First-principles data

Task: estimate the DFT-r2SCAN result for GaNi3Si5 (C2/c, monoclinic).
Answer: modulus of rigidity 78 GPa and E-modulus 202 GPa

Q: What does r²SCAN+rVV10 give for BrCl4Cs3Tb2Te2 (Pmmn, orthorhombic)?
A: The formation energy from the elements is -2.2 eV per atom.

Q: What does DFT-r2SCAN give for a (211) slab of O3Sc2 (Pbcn, orthorhombic)?
A: The surface energy σ is 1.5 J m-2.

Q: What does r²SCAN+rVV10 give for Ag4CsI5 (P2_13, cubic)?
A: The magnetization M is 0.0 μB per atom.

Q: What does DFT-r2SCAN give for Al5Cu2Mn9 (P4mm, tetragonal)?
A: The modulus of rigidity is 71 GPa and the E-modulus is 172 GPa.

Task: estimate the DFT-r2SCAN result for Pd6ZnZr (P4/mmm, tetragonal).
Answer: D_calc 10.77 g/cc, decomposition energy ΔE_d (compound minus competing phases) 10 meV per atom, E_coh per atom 4.59 eV per atom and density of states at the Fermi energy 0.52 per eV per atom

Task: estimate the r²SCAN+rVV10 result for Al4Cs2NiSi2 (I4/mmm, tetragonal).
Answer: formation energy from the elements -0.2 eV per atom

Q: What does DFT-r2SCAN give for Al3Cu3Ni2 (Pn-3m, cubic)?
A: The calculated E_gap is 0.0 eV.

Q: What does DFT-r2SCAN give for cubic spinel CdCr2O4?
A: The modulus of rigidity is 56 GPa and the E-modulus is 152 GPa.

Q: What does DFT-HSE06 give for O6Pd3Sr (Cmmm, orthorhombic)?
A: The calculated E_g^dir is 1.08 eV.

Q: What does r²SCAN+rVV10 give for AuSbF6 (P-1)?
A: The magnetization M is 0.0 μB per atom.

Task: estimate the DFT-r2SCAN result for BaCa2O3 (P-3m1, trigonal).
Answer: vertical energy gap from the conduction band edge to the next band up 2.87 eV, minimum splitting between the top two valence bands near the VBM 0.06 eV, hole effective mass in the lightest direction 1.41 m_e, effective hole mass m_h* along the direction of largest mass 1.74 m_e, magnitude of the exchange splitting of the valence band edge 0.00 eV and splitting between the top two valence bands at the VBM 0.11 eV